Simulation summary

1. monoclinic ordered InI<sub>0.2</sub>Br<sub>0.8</sub> (C2/m): r²SCAN+SOC spin splitting of the valence band 0.00 meV, valence-band spin-splitting strength α<sub>v</sub> 0.00 eV Å, SOC-induced conduction-band spin splitting 0.00 meV, conduction-band spin-splitting coefficient α 0.00 eV Å
2. MnMo2S4 (C2/m): DFT (r2SCAN) electric field gradient (EFG) V<sub>zz</sub> at manganese nuclei -2.40 ×10²¹ V/m², (V<sub>xx</sub> − V<sub>yy</sub>)/V<sub>zz</sub> at the Mn site 0.19, absolute value of eQV_zz/h at the manganese nucleus 19.1 MHz, Mn NQR frequency ν<sub>NQR</sub> (highest line) 5.70 MHz, electric field gradient (EFG) V<sub>zz</sub> at molybdenum nuclei 2.60 ×10²¹ V/m², (V<sub>xx</sub> − V<sub>yy</sub>)/V<sub>zz</sub> at the Mo site 0.53
3. monoclinic Ca<sub>3</sub>Sr<sub>2</sub>P<sub>4</sub> (P2<sub>1</sub>/c): r²SCAN+SOC r2SCAN band gap with spin-orbit coupling 1.11 eV
4. monoclinic YCeLa<sub>2</sub>N<sub>4</sub> (P2/m): DFT (r2SCAN) wavelength of the dip in R(λ) 750 nm, R<sub>min</sub> at the reflectivity dip 7 %
5. tetragonal Sc<sub>4</sub>GeSe<sub>3</sub> (I4/mmm): hybrid DFT (HSE06) theoretical electronic band gap 0.00 eV
6. tetragonal SrNiCmO<sub>4</sub> (I4mm): hybrid DFT (HSE06) theoretical spin-resolved band gap (one channel) 3.62 eV
7. rhombohedral SnRh<sub>3</sub>Sr<sub>2</sub> (R-3m): DFT (r2SCAN) product of resistivity and electron mean free path along the least favourable axis 19.5 ×10⁻¹⁶ Ω m²
8. FeCu2 (I4/mmm): DFT (r2SCAN) average interband ε₂ between 800 and 2500 nm 21
9. monoclinic GeVMoO<sub>6</sub> (Pc): r²SCAN+U rigidity modulus 122 GPa, Young modulus 314 GPa, Poisson's ratio (μ) 0.28, calculated density 5.69 g/cc, bulk modulus 242 GPa, universal anisotropy index A^U 0.99
10. tetragonal NiTi<sub>4</sub>Hf (P4/mmm): DFT (r2SCAN) wavelength of the dip in R(λ) 450 nm, R<sub>min</sub> at the reflectivity dip 45 %
11. monoclinic Mn<sub>2</sub>MgBr<sub>6</sub> (C2/m): r²SCAN+U+rVV10 shifted to the HSE06 gap optical absorption edge at 1 μm⁻¹ (direct transitions only) 5.10 eV, theoretical energy difference ΔE (absorption onset minus band gap) 0.79 eV, optical absorption edge at 10 μm⁻¹ (direct transitions only) 5.69 eV, α<sub>dir</sub>(589 nm) 0.00 per μm, ideal solar cell efficiency for a 0.5 μm thick absorber with direct absorption only 0.0 %
12. NaLiHfBr6 (P-31c): r²SCAN+rVV10 theoretical smallest same-k valence-to-conduction gap with SOC 3.51 eV
13. orthorhombic Pt<sub>3</sub>Ti<sub>2</sub>Si<sub>4</sub> (Cmce): DFT (r2SCAN) DOS(E<sub>F</sub>) (with SOC) 0.45 per eV per atom, spin-orbit-corrected cohesive energy E<sub>coh</sub> 5.52 eV atom⁻¹
14. SrPt3Ge (Cmcm): DFT (r2SCAN) plasma frequency 2.76 eV, v<sub>F</sub>,rms 5.14 ×10⁵ m/s, product of resistivity and mean free path 35.8 ×10⁻¹⁶ Ω m², minimum plasma energy ħω_p 2.45 eV, largest intraband plasma frequency 3.02 eV, ρλ product along the best axis 28.7 ×10⁻¹⁶ Ω m²
15. monoclinic InAgBa (C2/m): DFT (r2SCAN) density of states at the Fermi level 0.43 per eV per atom
16. trigonal PaInLiBr<sub>6</sub> (P-31c): hybrid DFT (HSE06) theoretical smallest valence-to-conduction band separation at the same k-point 3.19 eV